Formula & Symmetry & Case & Theory & Remark & Result \\
\hline
CaY$_{2}$Se$_{2}$S$_{2}$ & Pnma, orthorhombic & - & r²SCAN+rVV10 & - & net moment 0.00 μB/atom \\
Sc2BiSe & P-6m2 & - & r²SCAN+rVV10 & - & energy of formation -1.30 eV/atom \\
SrAg$_{2}$GeTe$_{4}$ & I222, orthorhombic & (001) surface & r2SCAN meta-GGA & - & work function 4.63 eV \\
barium samarium platinum oxide BaSm$_{2}$PtO$_{5}$ & P4/mbm, tetragonal & - & HSE06 hybrid DFT & 4f levels left out & calculated least direct gap 4.02 eV; calculated band gap with spin-orbit coupling 3.75 eV \\
L12 Ni$_{3}$Ge & - & (110) surface & r2SCAN meta-GGA & - & surface energy 2.15 J/m2 \\
copper mercury aluminum sulfide CuHg$_{2}$AlS$_{4}$ & I$\bar{4}$2m, tetragonal & - & r²SCAN with the gap of HSE06, with independent particles & - & highest principal refractive index at 1310 nm 2.79 \\
yttrium chromium oxide Y$_{2}$CrO$_{6}$ & I$\bar{4}$2m, tetragonal & - & r²SCAN+U & - & shear modulus 26 GPa; Young's modulus 73 GPa \\
barium lanthanum palladium oxide BaLa$_{2}$PdO$_{5}$ & P4/mbm, tetragonal & - & Boltzmann equation in r²SCAN & - & share of the lattice thermal conductivity that is tunnelling between modes at 300 K by the Boltzmann equation in r2SCAN 16.96 %; ratio of the best direction's lattice thermal conductivity to the worst's at 300 K by the Boltzmann equation in r2SCAN 1.00; lattice thermal conductivity in its worst direction at 300 K by the Boltzmann equation in r2SCAN 2.59 W/(m K); mean width of the phonons, as a share of their frequency, at 300 K by the Boltzmann equation in r2SCAN 2.93 %; mean lattice thermal conductivity in r2SCAN at 300 K 2.59 W/(m K) \\
copper zinc aluminum sulfide CuZn$_{2}$AlS$_{4}$ & I$\bar{4}$, tetragonal & - & r2SCAN meta-GGA & - & calculated band gap 2.18 eV \\
gadolinium telluride GdTe$_{2}$ & Immm, orthorhombic & - & r2SCAN meta-GGA & the magnetic order is undecided & net moment 0.00 μB/atom \\
erbium gold telluride Er$_{7}$Au$_{2}$Te$_{2}$ & C2/m, monoclinic & - & r²SCAN+rVV10 & - & shear modulus 39 GPa; Young's modulus 98 GPa \\
NaV2O4 & Pmmn & - & r2SCAN meta-GGA & - & density 3.80 g/cm³; energy above competing phases 45 meV/atom; cohesive energy 5.63 eV/atom \\